First-principles data

gamma-MoC in P-6m2 was studied in GGA-PBEsol, where its average volume per atom equals 10.2 Å³ per atom.